Formula, System, Functional, Remark, Result
electron-impact cracking of Ru(CO)2(N2) gas to Ru(CO)2⁺ + N2 + 2e⁻, -, PBE0-D3(BJ)//ωB97X-D3(BJ), not checked against measurements, thermochemical threshold energy at 0 K 8.36 eV
perovskite BaTiO3, "(110) film at -2% biaxial strain, space group Amm2, pseudocubic axes a ≤ b, single domain at 0 K and fixed strain", DFT-PBEsol, "the same calculation in r2SCAN+rVV10 missed its lab check; the cell is polar, so this may be a frozen ferroelectric's response", mean static permittivity 111; static permittivity normal to the film 40.6; static permittivity along a 46.8; static permittivity along b 47.0; static permittivity along c 238
"Si(100)-(2×1), with one OH and one H on each dimer, and every OH on the same side of the row, after replacing 0.8 OH per nm² by Cl", "reaction OH(surface) + HCl(g) → Cl(surface) + H2O(g), 1.18 nm² cell", RPBE//r2SCAN+rVV10, r2SCAN+rVV10 missed its lab check on metals, mean reaction energy (from zero up to this coverage) -0.19 eV
m-hafnium oxide, "Cr_Hf, charge -2, spin 2, about C1 symmetry, nucleus: Cr with 4 O at 1.98 to 2.13 Å, part of the defect and with the most spin", PBEsol on HSE06 geometries, "transition-metal guests' couplings missed their lab check; the orbital term is left out, and may be large", isotropic ⁵³Cr hyperfine coupling a 11.8 MHz; axial ⁵³Cr hyperfine coupling b (A∥ = a + 2b) -4.78 MHz
non-crystalline InGaZnO4 formed by cooling at 3 kelvin per picosecond, "In atom (neighbours O at 2.15, 2.20, 2.27, 2.28, 2.32 and 2.42 Å; nearest metal Zn at 3.16 Å; 2.58 Å from the defect) at an O vacancy (charge +1; the missing O was bonded to 3 In and 1 Zn; nearest metals In at 2.1 Å, Zn at 2.2 Å, In at 2.6 Å, In at 3.1 Å and In at 3.3 Å)", HSE06 on r2SCAN geometries, a learned potential made the glass; it may ionize in a larger cell; this form is never the stable one in HSE06, net s spin on the atom (in its PAW sphere) 0.021 electrons; net p spin on the atom (in its PAW sphere) 0.006 electrons; net d spin on the atom (in its PAW sphere) 0.001 electrons
bare Cu(111) slab, "reaction CoCp2 → C10H9Co* + H* (by C-H scission; CoCp2 = bis(cyclopentadienyl)cobalt) at a full inhibitor layer of butanethiol (bound by BuSH → C4H9S* + ½ H2; 6.1 per nm²), less one molecule per cell,, 1.48 nm² periodic slab model", optB88-vdW//r2SCAN+rVV10, not checked against measurements, "transition-state energy (relative to the separated reactants) 1.68 eV; activation barrier (from the adsorbed state) 2.37 eV; shift of the transition-state energy by the inhibitor (inhibited less uninhibited surface, each at its best site) 1.67 eV; reaction energy (from the separated reactants to the adsorbed products) 1.05 eV"
CHNH on the Al/Co-terminated (110) surface of CoAl, -, rev-vdW-DF2, -, net Bader charge on the adsorbate -1.02 e; work function change on adsorption (one adsorbate per 0.91 nm²) -0.54 eV; highest harmonic wavenumber of the adsorbate 3330 cm-1
an O vacancy in amorphous In-Ga-Zn oxide (In:Ga:Zn = 1:1:4), "Fermi level at the conduction band minimum, against ½O2", DD-PBE0, a learned potential made the glass; not checked against measurements, standard deviation over samples of the lowest formation energy plus long-range migration barrier (charge +2) 0.17 eV
F on O's site in amorphous In-Ga-Zn oxide (In:Ga:Zn = 3:2:1), "Fermi level at the conduction band minimum, against ½F2 and ½O2", DFT-r2SCAN, a learned potential made the glass; not checked against measurements, standard deviation over sites of the formation energy (charge +1) 0.28 eV
O-site F in amorphous In-Zn mixed oxide ([In]:[Zn] = 5:1), "on a threefold O site with Zn (1.87, 1.91 Å) and In (2.03 Å) neighbors in the defect-free host, Fermi energy at the conduction band edge, with respect to ½F2 and ½O2", DFT-HSE06, a learned potential made the glass; not checked against measurements; one site in one model, formation energy (charge +1) -1.95 eV
SiHSiH* → 2 SiH* on Ru(10-15), -, harmonic transition-state theory on RPBE//rev-vdW-DF2, an adsorbate has partly split, log10 of the forward rate constant in s⁻¹ (200 °C) 3.9; log10 of the forward rate constant in s⁻¹ (300 °C) 5.5; log10 of the forward rate constant in s⁻¹ (400 °C) 6.6
CCHCHCHC* → CCHCHCC* + H* on Al/Ni-terminated NiAl(110), -, optB88-vdW//rev-vdW-DF2, not checked against measurements, reaction energy (each species adsorbed separately) 0.74 eV
"Mo(110)-(2×1)-O (θ = 1/2, 3-fold hollow sites)", "surface O atom (bonded to 3 Mo, and to Ru of the adsorbate; 0.1 Å above the adsorbate-free surface's top heavy atom) beside reacted tricarbonyl(1,3-cyclohexadiene)ruthenium (split into C8H8O2Ru (on Mo and O) and CO (on Mo)), 0.89 nm⁻² coverage", RPBE ΔSCF on r2SCAN+rVV10 geometries, "its lab check passed, but had no case like this; other products may be lower", "core-level O 1s binding energy (from the Fermi level, calibrated to one measured line) 530.41 eV"
gas-phase dissociation CH3C≡CH → CH2C≡CH + H, parent molecule: propyne, CCSD(T)//ωB97X-D3(BJ), not checked against measurements, bond dissociation energy at 0 K 3.89 eV
wurtzite AlN co-doped with Sr (25% of cation sites) and Ti (25% of cation sites), "fully relaxed Al24Sr12Ti12N48 supercell, one special quasi-random structure", r2SCAN+rVV10, -, volume per cation site 25.78 Å³; c/a ratio 1.551; mean internal parameter u 0.3917
Si–Si bond cleavage by water in the Si cluster model SiH2(OH)-SiH2F in the aqueous phase, "microsolvated by 3 additional waters, in pure water, associative channel", ωB97M-V/SMD//B3LYP-D4, this method missed its lab check, gas-phase electronic part of the Gibbs energy barrier at 25 °C 70.3 kJ/mol; continuum solvation part of the Gibbs energy barrier at 25 °C -25.0 kJ/mol; zero-point part of the Gibbs energy barrier at 25 °C 8.0 kJ/mol; thermal enthalpy part of the Gibbs energy barrier at 25 °C -4.0 kJ/mol; entropic (-TΔS) part of the Gibbs energy barrier at 25 °C 50.2 kJ/mol
(21-31) twin boundary of hexagonal close-packed Hf, -, DFT-r2SCAN, not checked against measurements, work of cleaving the perfect crystal on the boundary's planes 4.10 J/m²
a-In-Zn-O (cation ratio In:Zn = 1:5), "Zn atom (neighbours O at 1.90, 1.96 and 2.03 Å; H at 1.66 Å; nearest metal Zn at 2.71 Å; 1.66 Å from the defect) at interstitial H (charge -1; as H on metal; nearest metals Zn at 1.7 Å, Zn at 1.9 Å, In at 2.5 Å, Zn at 2.6 Å and Zn at 2.7 Å)", DFT-r2SCAN, such values missed their lab check; a learned potential made the glass; usually not the lowest form at this charge, quadrupole coupling C_Q of ⁶⁷Zn -24.7 MHz; field-gradient asymmetry η 0.84
aqueous-phase ligand exchange [Cu(H2O)6]²⁺ + NO3⁻ → [Cu(NO3)(H2O)5]⁺ + H2O, "ligand, in any protonation state: nitrate", LC-ωPBE-D3(BJ)/SMD//B3LYP-D4 with no outer waters, the same calculation in ωB97M-V/SMD missed its lab check; the method's mean absolute error on like measurements is 8.8 log units, log10 of the binding constant at 25 °C 1.8
non-crystalline In–Ga–Zn oxide with [In]:[Ga]:[Zn] = 5:1:6, "10 non-hydroxyl O atoms (those within 4 Å of the defect) at interstitial H (charge -1; as a hydroxyl; nearest metals Zn at 2.4 Å, Ga at 2.5 Å, Zn at 2.6 Å, In at 2.8 Å and In at 3.0 Å)", DFT-r2SCAN, "not checked against measurements; a learned potential made the glass; it may ionize in a larger cell; metals trap two of the electrons, and in HSE06 such forms are almost never as stable as charge +1; without the cell's charged background, about 0.2 eV higher per unit of positive charge", mean initial-state O 1s binding-energy shift (relative to the same atoms without the defect) -0.10 eV
tetragonal (P42/nmc) Hf0.5Zr0.5O2 with Ca on 3.12% of the cation sites and compensating vacancies on 1.56% of the O sites, "clamped to the polar phase's (001) plane at -3% biaxial strain, in its own lowest orientation, one quasi-random Zr16Hf15CaO63 cell", DFT-PBEsol, not checked against measurements, mean optical permittivity 5.32
Ni(CH2CHCH2)Cp adsorbed on Si-terminated NiSi2(111), -, detailed balance with unit sticking on rev-vdW-DF2, this method missed its lab check on binding energies, log10 of the desorption rate constant in s⁻¹ (200 °C) 0.6; log10 of the desorption rate constant in s⁻¹ (300 °C) 3.6; log10 of the desorption rate constant in s⁻¹ (400 °C) 5.7
the gas-phase dissociative electron attachment e⁻ + BHCl → BH + Cl⁻, -, r2SCAN-D4//ωB97X-D3(BJ), not checked against measurements, thermochemical threshold energy at 0 K 1.40 eV
vacuum-separated Hf0.5Zr0.5O2 (110) slab containing 7 cation planes and constructed from the non-centrosymmetric orthorhombic structure (space group Pca2_1), "clean slab, c as the polar axis, Hf layers alternating with Zr layers", HSE06 on r2SCAN+rVV10 geometries, not checked against measurements; the k-mesh can miss a band edge, "electron affinity (from the bulk band edge, face with the higher vacuum level) 1.25 eV; electron affinity (from the bulk band edge, face with the lower vacuum level) 1.10 eV"